Computed values

Compound	Symmetry	Theory	Result	lab value
BaAl2Se4	Cccm	HSE	calculated smallest direct gap 4.14 eV; density 4.11 g cm⁻³	BaAl2Se4 (P4/nnc): density 4.18 g/cm³ (directly measured density)
SrBeP4O12	C2	HSE	calculated smallest direct gap 6.54 eV; density 2.32 g cm⁻³	-
Tl3NbSe4	I-43m	HSE	calculated VBM–CBM gap 2.61 eV	-
EuCu2Al2	I4/mmm	r²SCAN	maximum atomic magnetic moment μ_max 6.73 μ_B; μ0M 0.00 T; absolute value of the spin polarization at EF 0.0 %; energy of the lowest non-ferromagnetic order relative to the ferromagnetic state -15 meV per magnetic atom	-
LaH3	Fm-3m	mBJ	calculated mBJ band gap indirectness (E_dir − Eg) 0.21 eV	-
KTiF4	Amm2	r²SCAN+U	maximum atomic magnetic moment μ_max 0.68 μ_B; μ0M 0.00 T; energy of the lowest non-ferromagnetic order relative to the ferromagnetic state -21 meV per magnetic atom	-
BaNi2V2O8	R-3	r²SCAN+U	density 4.88 g cm⁻³	-
CoNiB2	Pmn2_1	r²SCAN	total magnetic moment per atom 0.00 Bohr magnetons per atom	-
RbCN	R3m	r²SCAN	density 2.83 g cm⁻³; signed distance to the hull of all other phases (positive above) 111 meV per atom; cohesive energy (E_coh) 4.74 eV atom⁻¹	RbCN (cubic, Fm-3m): density 2.32 g/cm³
Ruddlesden–Popper Cs2PbI2Cl2	-	GGA-PBE	total magnetic moment per atom 0.00 Bohr magnetons per atom	-
Nd2CuZn	Pm-3m	r²SCAN	density 7.29 g cm⁻³; signed distance to the hull of all other phases (positive above) 32 meV per atom; DOS at the Fermi level 0.87 per eV per atom	-
CaLa2GeO6	P2_1/c	GGA-PBE	average volume per atom 13.5 Å³/atom	-